NbTi3Si8 (Pmm2); PBE+SOC; calculated E$_{gap}$ 0.00 eV
MgHgSeTe (No. 160); WC (remark: doubtful: the gap is so narrow that the bands may be crossed or inverted); calculated E$_{gap}$ 0.12 eV
CSi3 (P-4m2); PET-MAD-S 1.6 (machine-learned potential); volume 14.5 A^3/atom
TiNiAl2 (Fm-3m); DFT-r2SCAN (remark: doubtful; without LO-TO splitting); highest optical phonon frequency at Γ 359 cm⁻¹
Lu$_2$ScAlO$_6$ (No. 87); MACE-MPA-0 (machine-learned potential) (remark: without LO-TO splitting); highest optical phonon frequency at Γ 798 cm⁻¹
YSc2N3 (P2/m); DFT-r2SCAN (remark: doubtful); average electron effective mass 0.23 m0
Na$_2$CuCl$_3$ (No. 164); DFT-PBEsol; average electron effective mass 0.36 m0
Cs$_2$NaF$_3$ (No. 164); DFT-PBEsol; calculated smallest direct gap 5.556 eV
GaAlP2 (R3m), +3% biaxial strain in the (11-20) plane, other dimensions held; DFT-PBE; harmonic average of the effective mass of holes over crystal directions 0.256 m0; strain energy 21.15 meV per atom; average in-plane normal stress (+ tensile, − compressive) 5.173 GPa
MgCd2O3 (P-3m1), -2% biaxial strain in the (0001) plane; GLLB-SC; calculated E$_{gap}$ 1.96 eV
Sr$_2$TiRuO$_6$ (No. 123), -1.5% biaxial strain in the (001) plane; optB88-vdW; N(E) within ~0.2 eV of E$_F$ 0.419 states/eV per atom; strain energy 6.718 meV per atom; average in-plane normal stress (+ tensile, − compressive) -5.648 GPa
GaAlN$_2$ (No. 156), -0.75% uniaxial strain along [0001]; DFT-PBE; harmonic average of the effective mass of holes over crystal directions 0.742 m0; strain energy 0.678 meV per atom; tension-positive uniaxial stress -2.479 GPa